Simulation summary

TaMo3O8 in R-3, No. 148
functional: DFT (r2SCAN)
ρ: 7.800 g/cm3
nearest-neighbor distance averaged over all atoms: 2.020 Å
cell parameter a: 7.050 Å
lattice parameter c: 8.854 Å
mean distance between the molybdenum site and the 6 closest atoms: 2.071 Å

BaSrCu2S2F2 in P4mm, No. 99
functional: DFT (LDA)
incompressibility: 89 GPa